First-principles data

According to LAK, CuZr2S4 (Fd-3m) (r2SCAN structure) has a product of bulk resistivity and electron mean free path, ρ₀λ, for constant mean free path of 22.2 ×10⁻¹⁶ Ω m².
At the DFT (r2SCAN) level, an O atom (bonded to 1 In, 2 Ga and 1 Zn; 3.94 Å from the defect) at interstitial H (charge +1; as a hydroxyl; nearest metals In at 2.7 Å, Ga at 2.7 Å, In at 2.8 Å, In at 2.8 Å and Ga at 3.2 Å) in non-crystalline In–Ga–Zn oxide with [In]:[Ga]:[Zn] = 4:2:3 (remark: not checked against measurements; a learned potential made the glass; without the cell's charged background, about 0.2 eV higher per unit of positive charge; with the core hole its sign may differ) shows an O 1s binding energy shift without final-state effects, relative to the O average in the defect-free film of 0.29 eV and an initial-state oxygen 1s core-electron binding energy minus that of the same atom without the defect of 0.22 eV.
At the DFT (LDA) level, an anatase cell of 8 TiO$_2$ units with 2 Sc and 2 Ta occupying Ti positions (lowest-energy config. found, stress = 0, SG P$\bar{1}$, ideal anatase axes, a ≤ b, single domain, const. strain, T = 0 K) (remark: the same calculation in r2SCAN+rVV10 missed its lab check) shows a dielectric constant along b between fields of ±1 MV/cm of 46.5, an induced dipole moment per unit volume along b in a 1 MV/cm field of 4.03 μC/cm² and a volumetric capacitive energy density at 1 MV cm⁻¹ along b of 1.99 J/cm³.
At the DFT (r2SCAN) level, an O atom (bonded to 3 In and 1 Ga; 2.68 Å from the defect) at interstitial H (charge +1; as a hydroxyl; nearest metals In at 2.5 Å, In at 2.6 Å, In at 2.7 Å, In at 2.9 Å and In at 3.1 Å) in non-crystalline In–Ga–Zn oxide with [In]:[Ga]:[Zn] = 10:1:1 (remark: such values missed their lab check; a learned potential made the glass; includes a lasting rearrangement of the glass) shows a ¹⁷O quadrupolar coupling constant C_Q of -2.18 MHz and an asymmetry parameter of the nuclear quadrupole interaction of 0.68.